Calculations on CSi5 (R32, rhombohedral) with GFN1-xTB (tight binding) yield a volume per atom of 17.6 Å3/atom.
With HSE06+D3, we obtain for Ne (P6_3/mmc, hexagonal) (P = 8 GPa) a volume per atom of 11.8 Å3/atom.
Calculations on SbTe3 (Cmcm, orthorhombic) with r²SCAN+rVV10 yield a volume per atom of 31.9 Å3/atom.
Calculations on Zr4MoN5 (R-3m, rhombohedral) with PET-OMat-S (machine-learned potential) yield a volume per atom of 11.7 Å3/atom.